Calculated properties

Within r²SCAN+rVV10, a shorted capacitor of polar (Pca21) Hf0.5Zr0.5O2 (111) between Pt(111) electrodes (6 cation planes thick, ordered alloy, fcc Pt strained to fit the film, abrupt single-domain model, polarization counted from cubic fluorite, with Y in place of all the outermost cations and 1/2 O removed for each outermost cation at its top interface) (remark: not checked against measurements; an electrode reconstructed) is found to have a polarisation-induced change in mean electron barrier Δφ_n (both interfaces, up state minus down state) of -0.36 eV, an areal energy difference ΔE/A (polarised up minus polarised down) of -0.05 J/m² and a top electrode (TE) bias at which neither polarisation direction is energetically favoured (first-order approximation) of 0.09 V.
Within PBEsol on r²SCAN+rVV10 geometries, a shorted metal-ferroelectric-metal structure of Pca2_1 Hf0.5Zr0.5O2(001) with Ti-terminated TiN(111) as top and bottom electrodes (8 cation planes thick, ordered alloy, rock-salt TiN strained to fit the film, abrupt single-domain model, polarization counted from cubic fluorite, with 1/2 O removed and 1/2 N added for each outermost cation at its top interface) (remark: not checked against measurements) is found to have a polarisation-induced change in mean electron barrier Δφ_n (both interfaces, up state minus down state) of -0.01 eV and an areal energy difference ΔE/A (polarised up minus polarised down) of -0.09 J/m².
a wurtzite AlN(0001) thin-film capacitor with its top and bottom Pt(111) electrodes shorted together (8 cation planes thick, fcc Pt strained to fit the film, abrupt single-domain model, with 1/3 N removed and 1/3 O added for each outermost cation at its top interface) was studied in r²SCAN+rVV10 (remark: not checked against measurements; an electrode reconstructed), where its polarisation-induced change in mean electron barrier Δφ_n (both interfaces, up state minus down state) equals -0.37 eV, its areal energy difference ΔE/A (polarised up minus polarised down) equals 0.27 J/m² and its top electrode (TE) bias at which neither polarisation direction is energetically favoured (first-order approximation) equals -0.10 V.
a wurtzite Al0.67Sc0.33N(0001) thin-film capacitor with its top and bottom Mo(110) electrodes shorted together (8 cation planes thick, ordered alloy with zigzag chains of the rarer cation, bcc Mo strained to fit the film, abrupt single-domain model, with Sc in place of all the outermost cations at its top interface) was studied in TASK on r²SCAN+rVV10 geometries (remark: not checked against measurements; carriers spilled into the film in r2SCAN+rVV10, so barriers and fields reflect a pinned band edge, not the interface), where its polarisation-induced change in mean electron barrier Δφ_n (both interfaces, up state minus down state) equals 1.24 eV.
a wurtzite Al0.67Sc0.33N(0001) thin-film capacitor with its top and bottom Pt(111) electrodes shorted together (8 cation planes thick, ordered alloy with zigzag chains of the rarer cation, fcc Pt strained to fit the film, abrupt single-domain model, with Mo in place of the metal of the electrode's first plane at its top interface) was studied in LDA on r²SCAN+rVV10 geometries (remark: not checked against measurements; an electrode reconstructed), where its polarisation-induced change in mean electron barrier Δφ_n (both interfaces, up state minus down state) equals 0.09 eV and its areal energy difference ΔE/A (polarised up minus polarised down) equals 2.43 J/m².
Within RPBE on r²SCAN+rVV10 geometries, a shorted capacitor of polar (Pca21) ZrO2 (001) between Ti-ended TiN(111) electrodes (8 cation planes thick, rock-salt TiN strained to fit the film, abrupt single-domain model, polarization counted from cubic fluorite, with 1/2 O removed and 1/2 F added for each outermost cation at its top interface) (remark: not checked against measurements; a band edge is near the Fermi level in r2SCAN+rVV10, so carriers may spill into the film; electrons in the film probably pin an interface's barrier) is found to have a polarisation-induced change in mean electron barrier Δφ_n (both interfaces, up state minus down state) of 0.25 eV.
Within PBEsol on r²SCAN+rVV10 geometries, a shorted capacitor of polar (Pca21) Hf0.5Zr0.5O2 (111) between Ru(0001) electrodes (6 cation planes thick, ordered alloy, hcp Ru strained to fit the film, abrupt single-domain model, polarization counted from cubic fluorite, with Al in place of the metal of the electrode's first plane at its top interface) (remark: not checked against measurements) is found to have a polarisation-induced change in mean electron barrier Δφ_n (both interfaces, up state minus down state) of -0.03 eV and an areal energy difference ΔE/A (polarised up minus polarised down) of 0.27 J/m².
Within PBEsol on r²SCAN+rVV10 geometries, a ferroelectric Pca2_1 HfO2(111) film sandwiched between Ru(0001) electrodes under short-circuit conditions (6 cation planes thick, hcp Ru strained to fit the film, abrupt single-domain model, polarization counted from cubic fluorite, with 1 O removed for each outermost cation at its top interface) (remark: not checked against measurements) is found to have a polarisation-induced change in mean electron barrier Δφ_n (both interfaces, up state minus down state) of -0.27 eV and an areal energy difference ΔE/A (polarised up minus polarised down) of 0.28 J/m².
Within PBEsol on r²SCAN+rVV10 geometries, a wurtzite-structured AlN(0001) thin film with ruthenium (0001) top and bottom electrodes shorted together (8 cation planes thick, hcp Ru strained to fit the film, abrupt single-domain model, with 2/3 N added for each outermost cation at its top interface) (remark: not checked against measurements) is found to have a polarisation-induced change in mean electron barrier Δφ_n (both interfaces, up state minus down state) of 0.55 eV and an areal energy difference ΔE/A (polarised up minus polarised down) of -1.46 J/m².
a ferroelectric Pca2_1 Hf0.5Zr0.5O2(001) film sandwiched between W(110) electrodes under short-circuit conditions (film thickness 8 cation layers, ordered cations, bcc W constrained to the film's in-plane lattice, abrupt junctions, one domain, P vs. cubic fluorite, F inserted at the top interface at 1/2 per cation of the last plane) was studied in PBEsol on r²SCAN+rVV10 geometries (remark: not checked against measurements), where its polarisation-induced change in mean electron barrier Δφ_n (both interfaces, up state minus down state) equals 0.17 eV.
Within LDA on r²SCAN+rVV10 geometries, a shorted capacitor of polar (Pca21) Hf0.5Zr0.5O2 (001) between Si-ended CoSi2(001) electrodes (8 cation planes thick, ordered alloy, fluorite-type CoSi2 strained to fit the film, abrupt single-domain model, polarization counted from cubic fluorite, with 1/2 O added and 1/2 H added for each outermost cation at its top interface) (remark: not checked against measurements; the electrode is strained by up to 5.1%; an electrode reconstructed; electrons in the film probably pin an interface's barrier) is found to have a polarisation-induced change in mean electron barrier Δφ_n (both interfaces, up state minus down state) of -0.93 eV.
a shorted capacitor of tetragonal (P4mm) PbTiO3 (001) between Pt(001) electrodes (17 cation planes thick, ending in PbO, fcc Pt strained to fit the film, abrupt single-domain model, with Ba in place of all the outermost cations at its top interface) was studied in PBEsol on r²SCAN+rVV10 geometries (remark: not checked against measurements; carriers spilled into the film in r2SCAN+rVV10, so barriers and fields reflect a pinned band edge, not the interface), where its polarisation-induced change in mean electron barrier Δφ_n (both interfaces, up state minus down state) equals -0.60 eV.